DFT results

* Al5As3PSb [Cm]: DFT-r2SCAN mean distance from As to its 4 nearest neighbours 2.467 Å, mean distance from P to its 4 nearest neighbours 2.400 Å
* Cd2Ge2PAs3 [C2]: DFT-PBEsol mean distance from As to its 4 nearest neighbours 2.536 Å
* Ga2Al3PSb2As2 [C2]: DFT-HSE06 mean distance from As to its 4 nearest neighbours 2.464 Å, mean distance from Sb to its 4 nearest neighbours 2.629 Å
* In8Al4P6Sb5As [Cm]: DFT-r2SCAN mean distance from As to its 4 nearest neighbours 2.558 Å, mean distance from Sb to its 4 nearest neighbours 2.743 Å